r2SCAN gives the amorphous Si₀.₇Al₀.₃O₀.₇₄N₀.₇₄/SiGe₃ interface (remark: a learned potential made the glass; this method failed its lab check) an insulator density of 2.606 g/cm³ and an insulator's optical permittivity of 2.988.